DFT results

When Tl at the Al position in V-phase Sc2AlSi2 (1 out of 6) is calculated with r2SCAN+SOC, the substitution energy is 1.3 eV.

When Zn substituting for Al in MgLa2Al (P4/mmm) (1 in 8) is calculated with DFT (PBEsol), the substitution energy is 0.1 eV.

We ran r2SCAN+D3(BJ) on Na at the Al position in Pt3Al intermetallic (Pm-3m) (1 out of 8) and found that its substitution energy is 2.3 eV.

When Ta at the Nb position (site 1 of 3) in Nb5WC2N4 (Imm2) (1 out of 10) is calculated with PET-MAD-S 1.6 (machine-learned potential), the substitution energy is -0.1 eV.

When Al at the vanadium position in barium orthovanadate (R-3m) (1 out of 4) is calculated with r2SCAN meta-GGA (remark: doubtful: two programs disagree under PBEsol), the substitution energy is 4.9 eV.

We ran DFT (PBEsol) on Au at the Pt position in BaPtCu intermetallic (P-6m2) (1 out of 8) and found that its substitution energy is 0.0 eV.

We ran r2SCAN+D3(BJ) on Ge at the B position in GaBNP (Pmc21) (1 out of 8) and found that its substitution energy is 2.1 eV.

We ran OFR2 on Fe at the Ni position in vanadium nickel phosphide (VNiP) (P-62m) (1 out of 9) (remark: doubtful: it includes the strain energy of another functional's geometry) and found that its substitution energy is 0.1 eV.

When Ta substituting for W in MoWO6 (P4mm) (1 in 4) is calculated with r2SCAN meta-GGA (remark: doubtful), the substitution energy is -0.7 eV.

We ran r2SCAN meta-GGA on Mn at the Ni position (9-fold site) in a sheet of tantalum nickel telluride (TaNi2Te3) (1 out of 12) and found that its substitution energy is 0.5 eV.

We ran rVV10 on I at the S position (site 4 of 4) in vanadium tantalum molybdenum sulfide (V2TaMoS8) (P-6m2) (1 out of 24) and found that its substitution energy is 0.7 eV.

We ran r2SCAN+D3(BJ)-ATM on Ge at the Sn position in Au2AgIn2Sn intermetallic (P-4m2) (1 out of 4) and found that its substitution energy is 0.5 eV.